Rb2KTa2NbO9 [P3m1] was studied in MACE-MPA-0 (machine-learned potential), where its stiffness matrix element C44 equals 31.04 GPa, its maximum phonon frequency at Γ (simulation cell) equals 848.8 cm-1, its enthalpy of mixing ΔH_mix from the P3m1 end members Rb2KNb3O9 and Rb2KTa3O9 equals 1.189 meV per atom, its polycrystalline Poisson's ratio ν (Hill average) equals 0.342, its longitudinal acoustic velocity (polycrystalline average) equals 4.719 km/s and its transverse wave speed cT in a polycrystalline solid equals 2.315 km/s.
Within HISS, barium zincate [P3121, trigonal] is found to have a stiffness matrix element C44 of 46.08 GPa, a polycrystalline Poisson's ratio ν (Hill average) of 0.321, a longitudinal acoustic velocity (polycrystalline average) of 5.091 km/s, a transverse wave speed cT in a polycrystalline solid of 2.615 km/s and an elastic Debye temperature θD of 341.7 K.
GdLa2O3 [P-3m1, trigonal] was studied in SevenNet-l3i5 (machine-learned potential), where its stiffness matrix element C44 equals 59.22 GPa, its polycrystalline Poisson's ratio ν (Hill average) equals 0.325, its longitudinal acoustic velocity (polycrystalline average) equals 5.165 km/s, its transverse wave speed cT in a polycrystalline solid equals 2.628 km/s and its elastic Debye temperature θD equals 344.4 K.
Within PET-OMat-S (machine-learned potential), NiAgCu2 [I4/mmm] is found to have a stiffness matrix element C44 of 67.41 GPa, a polycrystalline Poisson's ratio ν (Hill average) of 0.364, a longitudinal acoustic velocity (polycrystalline average) of 4.562 km/s, a transverse wave speed cT in a polycrystalline solid of 2.109 km/s and an elastic Debye temperature θD of 301.1 K.
Within PET-OMAD-S+D3(BJ) (machine-learned potential), Cd4ZnS4Te [R3m, rhombohedral] is found to have a stiffness matrix element C44 of 13.61 GPa, a polycrystalline Poisson's ratio ν (Hill average) of 0.378, a longitudinal acoustic velocity (polycrystalline average) of 3.970 km/s, a transverse wave speed cT in a polycrystalline solid of 1.756 km/s and an elastic Debye temperature θD of 203.2 K.
Within PET-OMat-S (machine-learned potential), PdPt2Si2 [P4/mbm, tetragonal] is found to have a stiffness matrix element C44 of 28.94 GPa, a maximum phonon frequency at Γ (simulation cell) of 406.2 cm-1, a polycrystalline Poisson's ratio ν (Hill average) of 0.409, a longitudinal acoustic velocity (polycrystalline average) of 4.316 km/s, a transverse wave speed cT in a polycrystalline solid of 1.692 km/s and an elastic Debye temperature θD of 233.0 K.
Within MACE-MPA-0 (machine-learned potential), Co4Pt3Pd2Ni [P4/mmm, tetragonal] is found to have a stiffness matrix element C44 of 121.4 GPa, a polycrystalline Poisson's ratio ν (Hill average) of 0.304, a longitudinal acoustic velocity (polycrystalline average) of 4.933 km/s, a transverse wave speed cT in a polycrystalline solid of 2.618 km/s and an elastic Debye temperature θD of 366.1 K.
Mn8Si [I4/mmm] was studied in SevenNet-l3i5 (machine-learned potential), where its stiffness matrix element C44 equals 134.6 GPa, its polycrystalline Poisson's ratio ν (Hill average) equals 0.345, its longitudinal acoustic velocity (polycrystalline average) equals 6.144 km/s, its transverse wave speed cT in a polycrystalline solid equals 2.991 km/s and its elastic Debye temperature θD equals 450.2 K.
Y3Si2 [P4/mbm, tetragonal] was studied in PET-OMat-S (machine-learned potential), where its stiffness matrix element C44 equals 61.09 GPa and its polycrystalline Poisson's ratio ν (Hill average) equals 0.262.
Nb2MoGa2 [P4/mbm, tetragonal] was studied in SevenNet-0 (machine-learned potential), where its stiffness matrix element C44 equals 66.72 GPa and its polycrystalline Poisson's ratio ν (Hill average) equals 0.434.
ScMnRuSi2 [I-4m2] was studied in PET-OMat-S (machine-learned potential), where its stiffness matrix element C44 equals 66.70 GPa, its polycrystalline Poisson's ratio ν (Hill average) equals 0.313, its longitudinal acoustic velocity (polycrystalline average) equals 6.435 km/s, its transverse wave speed cT in a polycrystalline solid equals 3.359 km/s and its elastic Debye temperature θD equals 449.4 K.
Within PET-OMat-S (machine-learned potential), CsLiCdTe2 [I-4m2, tetragonal] is found to have a stiffness matrix element C44 of 7.74 GPa, a polycrystalline Poisson's ratio ν (Hill average) of 0.265, a longitudinal acoustic velocity (polycrystalline average) of 2.458 km/s, a transverse wave speed cT in a polycrystalline solid of 1.391 km/s and an elastic Debye temperature θD of 140.4 K.
Within MACE-MPA-0 (machine-learned potential), HfPdCu [P4/mmm, tetragonal] is found to have a stiffness matrix element C44 of 65.21 GPa and a polycrystalline Poisson's ratio ν (Hill average) of 0.315.
Within PET-MAD-S 1.6 (machine-learned potential), Zr3NbCu2 [P4/mmm, tetragonal] is found to have a stiffness matrix element C44 of 51.40 GPa and a polycrystalline Poisson's ratio ν (Hill average) of 0.383.
HfZrPt2 [P4mm, tetragonal] was studied in PET-OMat-S (machine-learned potential), where its stiffness matrix element C44 equals 28.51 GPa, its polycrystalline Poisson's ratio ν (Hill average) equals 0.365, its longitudinal acoustic velocity (polycrystalline average) equals 3.680 km/s, its transverse wave speed cT in a polycrystalline solid equals 1.699 km/s and its elastic Debye temperature θD equals 212.6 K.
Within PBEsol, Cs3KS2 [P-4m2, tetragonal] is found to have a stiffness matrix element C44 of 4.15 GPa, a polycrystalline Poisson's ratio ν (Hill average) of 0.338, a longitudinal acoustic velocity (polycrystalline average) of 2.681 km/s, a transverse wave speed cT in a polycrystalline solid of 1.325 km/s and an elastic Debye temperature θD of 128.6 K.